[HSE06] SrCuS2O6 [P21]: calculated bandgap = 1.33 eV
[r2SCAN] ordered Hf0.5Ti0.5O2 [P21/c], spin polarization neglected: calculated bandgap = 2.95 eV; vs measured: Hf0.5Ti0.5O2 (orthorhombic, Pbcn): optical gap 3.42 eV (nanostructure, nanocrystalline sputtered film, allowed indirect transition, optical transmission)
[r2SCAN+rVV10] Ag2RhSiSe5 [P21]: calculated bandgap = 0.14 eV
[r2SCAN+rVV10] Ag2SiSe3 [Cmc21], spin polarization neglected: calculated bandgap = 0.91 eV